{"compound": "amorphous multicomponent oxide with In, Ga and Zn cations in a mole ratio of 5:1:3", "system": "O atom (neighbours In at 2.11 Å (which has 5 O), In at 2.15 Å (6 O), In at 2.31 Å (6 O)), quenched structure 1, no defects, broadening of 1 eV, energy axis shifted so the ZnO peak matches experiment", "method": "r2SCAN with half a core hole", "remark": "such values missed their lab check; a learned potential made the glass", "X-ray absorption onset E_onset at the O K edge (0.25 Mb criterion) [eV]": 531.15, "O K-edge XAS centroid (528–548 eV) [eV]": 537.92, "energy of the 1st of 2 peaks in the oxygen K-edge X-ray absorption spectrum [eV]": 533.4, "absorption peak position E_peak at the O K edge (peak 2 of 2) [eV]": 536.1}
{"compound": "amorphous multicomponent oxide with In, Ga and Zn cations in a mole ratio of 1:3:6", "system": "O atom (neighbours Zn at 1.94 Å (which has 4 O), Zn at 1.95 Å (5 O), Zn at 1.97 Å (4 O), In at 2.08 Å (6 O)), quenched structure 2, no defects, broadening of 1 eV, energy axis shifted so the ZnO peak matches experiment", "method": "LAK with a full core hole on r2SCAN geometries", "remark": "such values missed their lab check; a learned potential made the glass", "X-ray absorption onset E_onset at the O K edge (0.25 Mb criterion) [eV]": 532.36, "O K-edge XAS centroid (528–548 eV) [eV]": 538.66, "energy of the 1st of 2 peaks in the oxygen K-edge X-ray absorption spectrum [eV]": 535.7, "absorption peak position E_peak at the O K edge (peak 2 of 2) [eV]": 539.1}
{"compound": "amorphous In-Ga-Zn oxide (In:Ga:Zn = 1:1:2)", "system": "O atom (neighbours Ga at 1.86 Å (which has 4 O), Zn at 1.93 Å (4 O), Zn at 1.98 Å (4 O), Zn at 2.27 Å (4 O); 2.73 Å from the defect) at an O vacancy (charge 0; the missing O was bonded to 1 Ga and 2 Zn; nearest metals Ga at 1.5 Å, Zn at 1.6 Å, Zn at 1.7 Å, Zn at 3.2 Å and Ga at 3.3 Å), 1 eV broadening, energy scale calibrated to ZnO's measured peak", "method": "r2SCAN with half a core hole", "remark": "such values missed their lab check; a learned potential made the glass", "X-ray absorption onset E_onset at the O K edge (0.25 Mb criterion) [eV]": 532.62, "O K-edge XAS centroid (528–548 eV) [eV]": 538.84, "energy of the 1st of 4 peaks in the oxygen K-edge X-ray absorption spectrum [eV]": 536.1, "absorption peak position E_peak at the O K edge (peak 2 of 4) [eV]": 537.9, "energy of the 3rd of 4 absorption maxima at the oxygen K edge [eV]": 544.0, "O K-edge XANES peak energy (peak 4 of 4) [eV]": 547.3}
{"compound": "low-density a-InGaZnO₄ model with ρ = 5.53 g·cm⁻³", "system": "O atom (neighbours Zn at 1.90 Å (which has 4 O), Ga at 1.95 Å (5 O), Zn at 1.98 Å (4 O), In at 2.32 Å (6 O)), quenched structure 1, no defects, broadening of 1 eV, energy axis shifted so the ZnO peak matches experiment", "method": "r2SCAN with half a core hole", "remark": "such values missed their lab check; a learned potential made the glass", "X-ray absorption onset E_onset at the O K edge (0.25 Mb criterion) [eV]": 532.45, "O K-edge XAS centroid (528–548 eV) [eV]": 538.98, "energy of the 1st of 3 peaks in the oxygen K-edge X-ray absorption spectrum [eV]": 534.6, "absorption peak position E_peak at the O K edge (peak 2 of 3) [eV]": 539.5, "energy of the 3rd of 3 absorption maxima at the oxygen K edge [eV]": 545.5}
{"compound": "amorphous In-Ga-Zn oxide (In:Ga:Zn = 4:1:1)", "system": "O atom (neighbours Ga at 1.85 Å (which has 4 O), In at 2.16 Å (6 O), In at 2.16 Å (5 O); 2.09 Å from the defect) at an O vacancy (charge +2; the missing O was bonded to 2 In and 1 Ga; nearest metals In at 2.1 Å, In at 2.2 Å, Ga at 2.2 Å, In at 3.2 Å and In at 3.9 Å), 1 eV broadening, energy scale calibrated to ZnO's measured peak", "method": "LAK with a full core hole on r2SCAN geometries", "remark": "such values missed their lab check; a learned potential made the glass", "X-ray absorption onset E_onset at the O K edge (0.25 Mb criterion) [eV]": 531.80, "O K-edge XAS centroid (528–548 eV) [eV]": 538.11, "energy of the 1st of 5 peaks in the oxygen K-edge X-ray absorption spectrum [eV]": 533.5, "absorption peak position E_peak at the O K edge (peak 2 of 5) [eV]": 536.0, "energy of the 3rd of 5 absorption maxima at the oxygen K edge [eV]": 538.2, "O K-edge XANES peak energy (peak 4 of 5) [eV]": 543.2}
{"compound": "amorphous In-Ga oxide (In:Ga = 3:1)", "system": "O atom (of a hydroxyl; neighbours In at 2.13 Å (which has 6 O), Ga at 2.20 Å (5 O), In at 2.25 Å (5 O); H at 0.972 Å; 0.97 Å from the defect) at interstitial H (charge +1; as a hydroxyl; nearest metals In at 2.8 Å, Ga at 2.9 Å, In at 2.9 Å, In at 3.1 Å and In at 3.1 Å), 1 eV broadening, energy scale calibrated to ZnO's measured peak", "method": "r2SCAN with a full core hole", "remark": "such values missed their lab check; a learned potential made the glass; includes a lasting rearrangement of the glass", "X-ray absorption onset E_onset at the O K edge (0.25 Mb criterion) [eV]": 533.77, "O K-edge XAS centroid (528–548 eV) [eV]": 539.19, "energy of the 1st of 3 peaks in the oxygen K-edge X-ray absorption spectrum [eV]": 536.3, "absorption peak position E_peak at the O K edge (peak 2 of 3) [eV]": 538.7, "energy of the 3rd of 3 absorption maxima at the oxygen K edge [eV]": 541.6}
{"compound": "amorphous In-Ga-Zn oxide (In:Ga:Zn = 1:2:1)", "system": "O atom (neighbours Ga at 1.93 Å (which has 4 O), Ga at 2.02 Å (4 O), Zn at 2.07 Å (5 O), In at 2.30 Å (5 O); 2.9 Å from the defect) at an O vacancy (charge +2; the missing O was bonded to 2 Ga and 1 Zn; nearest metals Zn at 2.2 Å, Ga at 2.3 Å, Ga at 2.6 Å, Zn at 3.3 Å and Zn at 3.5 Å), 1 eV broadening, energy scale calibrated to ZnO's measured peak", "method": "r2SCAN with half a core hole", "remark": "such values missed their lab check; a learned potential made the glass", "X-ray absorption onset E_onset at the O K edge (0.25 Mb criterion) [eV]": 531.73, "O K-edge XAS centroid (528–548 eV) [eV]": 538.82, "energy of the 1st of 3 peaks in the oxygen K-edge X-ray absorption spectrum [eV]": 534.5, "absorption peak position E_peak at the O K edge (peak 2 of 3) [eV]": 536.3, "energy of the 3rd of 3 absorption maxima at the oxygen K edge [eV]": 540.9}
{"compound": "In₂O₃ (amorphous)", "system": "hydroxyl's O at interstitial H (charge +1)", "method": "LAK with a full core hole on r2SCAN geometries", "remark": "such values missed their lab check; a learned potential made the glass; some sites aren't minima in HSE06; some sites include a lasting rearrangement of the glass", "site-averaged O K-edge XANES onset energy (16 sites, 0.25 Mb cross-section criterion, 1 eV broadening, energy scale aligned with the measured ZnO peak) [eV]": 533.22, "oxygen K-edge X-ray absorption threshold, lowest of 16 sites, taken where the cross section reaches 0.25 Mb with 1 eV broadening and calibration against the measured peak of ZnO [eV]": 532.63, "oxygen K-edge X-ray absorption threshold, highest of 16 sites, taken where the cross section reaches 0.25 Mb with 1 eV broadening and calibration against the measured peak of ZnO [eV]": 533.69, "O K-edge NEXAFS onset scatter (1σ, N = 16 sites) [eV]": 0.32, "⟨E_onset⟩ of the O K edge (mean of 4 sites coordinated to 2 In, σ_abs = 0.25 Mb, broadening 1 eV, aligned to exp. ZnO peak) [eV]": 532.85, "⟨E_onset⟩ of the O K edge (mean of 11 sites coordinated to 3 In, σ_abs = 0.25 Mb, broadening 1 eV, aligned to exp. ZnO peak) [eV]": 533.32}
{"compound": "amorphous In-Ga-Zn oxide (In:Ga:Zn = 1:1:4)", "system": "O atom (neighbours In at 2.15 Å (which has 6 O), In at 2.19 Å (6 O), In at 2.36 Å (6 O), Zn at 2.39 Å (5 O)), defect-free, quenched sample 4, 1 eV broadening, energy scale calibrated to ZnO's measured peak", "method": "LAK with a full core hole on r2SCAN geometries", "remark": "such values missed their lab check; a learned potential made the glass", "X-ray absorption onset E_onset at the O K edge (0.25 Mb criterion) [eV]": 531.33, "O K-edge XAS centroid (528–548 eV) [eV]": 537.53, "O K-edge XAS peak position (only peak) [eV]": 532.9}
{"compound": "amorphous multicomponent oxide with In, Ga and Zn cations in a mole ratio of 3:1:1", "system": "O atom (neighbours Zn at 1.94 Å (which has 4 O), In at 2.01 Å (5 O), In at 2.10 Å (6 O), Zn at 2.19 Å (4 O); 2.2 Å from the defect) at an O vacancy (charge +2; the missing O was bonded to 2 In, 1 Ga and 1 Zn; nearest metals Zn at 2.1 Å, In at 2.4 Å, Ga at 2.5 Å, In at 2.7 Å and Zn at 3.3 Å), spectral broadening 1 eV, measured ZnO peak used as the energy calibration standard", "method": "r2SCAN with a full core hole", "remark": "such values missed their lab check; a learned potential made the glass; includes a lasting rearrangement of the glass", "X-ray absorption onset E_onset at the O K edge (0.25 Mb criterion) [eV]": 531.73, "O K-edge XAS centroid (528–548 eV) [eV]": 538.70, "energy of the 1st of 4 peaks in the oxygen K-edge X-ray absorption spectrum [eV]": 533.9, "absorption peak position E_peak at the O K edge (peak 2 of 4) [eV]": 536.3, "energy of the 3rd of 4 absorption maxima at the oxygen K edge [eV]": 540.4, "O K-edge XANES peak energy (peak 4 of 4) [eV]": 545.2}
{"compound": "amorphous multicomponent oxide with In, Ga and Zn cations in a mole ratio of 1:3:2", "system": "O atom (neighbours Ga at 1.83 Å (which has 4 O), Zn at 1.92 Å (4 O), Zn at 1.92 Å (4 O); 3.5 Å from the defect) at an O vacancy (charge 0; the missing O was bonded to 2 In and 1 Ga; nearest metals Ga at 1.6 Å, In at 1.7 Å, In at 2.2 Å, Zn at 2.7 Å and Ga at 2.7 Å), spectral broadening 1 eV, measured ZnO peak used as the energy calibration standard", "method": "r2SCAN with half a core hole", "remark": "such values missed their lab check; a learned potential made the glass", "X-ray absorption onset E_onset at the O K edge (0.25 Mb criterion) [eV]": 532.31, "O K-edge XAS centroid (528–548 eV) [eV]": 539.11, "energy of the 1st of 3 peaks in the oxygen K-edge X-ray absorption spectrum [eV]": 537.7, "absorption peak position E_peak at the O K edge (peak 2 of 3) [eV]": 541.6, "energy of the 3rd of 3 absorption maxima at the oxygen K edge [eV]": 544.8}
{"compound": "amorphous In-Ga-Zn oxide (In:Ga:Zn = 2:1:1)", "system": "O atom (neighbours In at 2.05 Å (which has 4 O), Zn at 2.10 Å (5 O), In at 2.24 Å (6 O), In at 2.29 Å (6 O)), defect-free, quenched sample 3, 1 eV broadening, energy scale calibrated to ZnO's measured peak", "method": "r2SCAN with a full core hole", "remark": "such values missed their lab check; a learned potential made the glass", "X-ray absorption onset E_onset at the O K edge (0.25 Mb criterion) [eV]": 531.31, "O K-edge XAS centroid (528–548 eV) [eV]": 538.17, "energy of the 1st of 2 peaks in the oxygen K-edge X-ray absorption spectrum [eV]": 533.0, "absorption peak position E_peak at the O K edge (peak 2 of 2) [eV]": 538.0}